Formula, Symmetry, System, Functional, Remark, Result, expt.
MnFeCo3Pd3, #166, -, PET-OMat-S (machine-learned potential), -, C44 61.39 GPa, -
Sc3In2AlN6, #156, -, PBE, -, volume 14 Å^3/atom, -
SnSiO4, P-421m, +1.5% biaxial strain in the (001) plane, MACE-MPA-0 (machine-learned potential), -, energy relative to the unstrained structure 4.477 meV atom⁻¹; direction-averaged in-plane stress σip (positive for tension) 4.498 GPa, -
wurtzite magnesium oxide, #186, -, HSEsol, -, calculated electronic band gap 5.0 eV, "MgO (phase not stated): band gap = 7.8 eV (bulk value, approximate)"
SnSi7, #115, -, HSE06@PBE, -, calculated electronic band gap 0.8 eV, -
In6Sb5N, P31m, -, MACE-MPA-0 (machine-learned potential), without LO-TO splitting, highest optical phonon frequency at Γ 393 cm^-1, -
SrCuP, P63/mmc, -, vdW-DF2, -, ΔHf -0.9 eV/atom, -
WMoS2Se2, #187, +0.5% uniaxial strain along [1-100], GFN1-xTB (tight binding), doubtful: it relaxed to a cell whose proportions differ from the given one's by over 8%, volume 18 Å^3/atom, -
Ga3SbAs2, #156, -, PBEsol, -, bulk modulus B 62 GPa, -
SnWS4, P-6m2, -, vdW-DF-C09, -, calculated electronic band gap 0.0 eV, -
LaYCo2O6, #164, -, r2SCAN, not the ground state, calculated electronic band gap 0.0 eV, -
CdTeMoO6, -, sheet, r2SCAN, -, E_vac − E_CBM 4.7 eV, -
Zn3Mg3N4, #10, -, PBE, -, volume 12 Å^3/atom, -
PbSn4Se5, #139, +2.4% uniaxial strain along [100], PET-OMAD-S (machine-learned potential), -, volume 27 Å^3/atom, -
PbSiP2, #160, -, HSE06@PBE, -, calculated electronic band gap 0.7 eV, -
CaCu2ZrS4, #7, +1.2% biaxial strain in the (100) plane, PBE, -, calculated lowest direct bandgap 0.957 eV, -
TaMo, #221, -, PBE, -, N(E) within ~0.2 eV of EF 0.632 states/eV per atom; mean carrier speed at the Fermi energy 7.494 10⁵ m/s, -
KLiMn3O6, #5, at 4 GPa, PBE+U, -, maximum spin magnetic moment on a single atom 3.789 μ_B, -
Sr3ZrRuO7, #107, -, PBE, doubtful, magnetic moment per atom 0.2 μB/atom, -
LaLuSi2O7, #5, -, r2SCAN, -, calculated lowest direct bandgap 5.282 eV, -
Ce2YO3, #164, -, SevenNet-0 (machine-learned potential), -, shear modulus (VRH average) 60.62 GPa; polycrystalline Young's modulus (Hill) 162.2 GPa; C11 242.5 GPa; C12 123.9 GPa; C13 136.3 GPa; C33 225.3 GPa, -
HfZrNbN3, I4mm, +2% biaxial strain in the (110) plane, PBEsol, -, energy relative to the unstrained structure 17.28 meV atom⁻¹; direction-averaged in-plane stress σip (positive for tension) 11.98 GPa, -
La2MnSb4, #115, -, PBEsol, -, unit-cell parameter a 4.439 angstrom; lattice constant c 9.814 angstrom; volumetric mass density 7.040 g/cc; average nearest-neighbor distance ⟨dNN⟩ 2.930 angstrom; shortest Sb–X distance (X in the first shell) 2.572 angstrom; distance from antimony to the furthest atom in its first coordination sphere 3.357 angstrom, -
Hf3ZrO8, P-42m, -0.5% biaxial strain in the (001) plane, PET-MAD-S 1.6 (machine-learned potential), -, volume 11 Å^3/atom, -
HfSi5N8, #166, -, PET-OMat-S (machine-learned potential), -, bulk modulus B 248 GPa, -
sodium disulfide, #194, -, HSEsol, -, calculated electronic band gap 0.0 eV, -
vanadium disulfide, -, 2D sheet, MACE-MPA-0 (machine-learned potential), without LO-TO splitting, highest optical phonon frequency at Γ 375 cm^-1, -
Ge3Br2I4, #164, +2% biaxial strain in the (0001) plane, optB88-vdW, -, energy relative to the unstrained structure 3.685 meV atom⁻¹; direction-averaged in-plane stress σip (positive for tension) 0.810 GPa, -
Mg2CdZn2O5, #160, "+3% uniaxial strain along [0001], other dimensions held", PBEsol, -, calculated electronic band gap 0.5 eV, -
TiVCl6, P-31m, "+1.6% uniaxial strain along [0001], other dimensions held", PBE+D3(BJ), -, magnetic moment per atom 0.3 μB/atom, -
SrCaTi2O6, #121, -, LDA, doubtful: it includes the strain energy of another functional's geometry, ΔHf -3.6 eV/atom, -
wurtzite InP, P63mc, -, RPBE+D3, -, Debye temperature from elastic constants 285.4 K, InP (F-43m): Debye temperature = 425 K